Calculated properties

methylated a-SiO2 representing SiOCH, with surface densities of 2.8 nm⁻² for Si-CH3 and 1.4 nm⁻² for OH, reaction O-H* + MoOCl4 → O-MoCl4(OH)*, cell footprint 1.45 nm², gas pressure set to 10 Pa
functional: transition-state theory on rev-vdW-DF2//r2SCAN+rVV10
remark: this method missed its lab check on sticking probabilities; one patch of a glass that a learned potential made; the product can fall back, so it assumes a further step that takes 1 s; the slab may have a lower form; with estimated vibrations
lg(r_net / s⁻¹) per site, competing pathways excluded, T = 150 °C: -14.5
lg(r_net / s⁻¹) per site, competing pathways excluded, T = 250 °C: -14.4
lg(r_net / s⁻¹) per site, competing pathways excluded, T = 350 °C: -14.3
lg(r_net / s⁻¹) per site, competing pathways excluded, T = 450 °C: -14.3

bare Ru(0001), reaction [S]* + Ru(tmm)(CO)3 → [S]Ru(tmm)(CO)2* + CO (Ru(tmm)(CO)3 = tricarbonyl(trimethylenemethane)ruthenium) at a full inhibitor layer of benzenethiol (bound by PhSH → C6H5* + S* + ½ H2; 1.9 per nm²), 1.57 nm² cell, gas at 10 Pa
functional: transition-state theory on optB88-vdW//r2SCAN+rVV10
remark: not checked against measurements; an unconfirmed saddle; with estimated vibrations
lg(r_net / s⁻¹) per site, competing pathways excluded, T = 150 °C: -10.2
lg(r_net / s⁻¹) per site, competing pathways excluded, T = 250 °C: -8.5
lg(r_net / s⁻¹) per site, competing pathways excluded, T = 350 °C: -7.3

amorphous Si3N4 with 4.3 NH2 and 4.3 NH per 100 Å² of surface, reaction RuO4 → RuO4* (in which the surface's Si-N bond parts) at a full inhibitor layer of pivalic acid (bound by tBuCOOH + NH2* → C5H9O2* + NH3; 3.4 per nm²), cell footprint 1.16 nm², gas pressure set to 10 Pa
functional: transition-state theory on r2SCAN+rVV10
remark: not checked against measurements; a structure isn't fully relaxed; from a constrained structure, not a true saddle; its edge-sharing tetrahedra may be unusually reactive; its electronic state is in doubt; one patch of a glass that a learned potential made; other bonds change too; the final products' energy is unknown; the slab has a lower form; with estimated vibrations
lg(r_net / s⁻¹) per site, competing pathways excluded, T = 150 °C: -42.4
lg(r_net / s⁻¹) per site, competing pathways excluded, T = 250 °C: -34.1
lg(r_net / s⁻¹) per site, competing pathways excluded, T = 350 °C: -28.5

a-Al2O3 with a surface OH coverage of 7.2 per nm², reaction Ti(NMe2)4 → TiC8H24N4(H)* (in which the surface's O-H bond parts, with what it took from the surface in brackets; Ti(NMe2)4 = tetrakis(dimethylamido)titanium), cell footprint 1.11 nm², gas pressure set to 10 Pa
functional: transition-state theory on r2SCAN+rVV10
remark: this method missed its lab check on sticking probabilities; no saddle was found; one patch of a glass that a learned potential made; the product can fall back, so it assumes a further step that takes 1 s; the slab has a lower form
lg(r_net / s⁻¹) per site, competing pathways excluded, T = 150 °C: 4.2
lg(r_net / s⁻¹) per site, competing pathways excluded, T = 250 °C: 0.8
lg(r_net / s⁻¹) per site, competing pathways excluded, T = 350 °C: -2.3
lg(r_net / s⁻¹) per site, competing pathways excluded, T = 450 °C: -4.5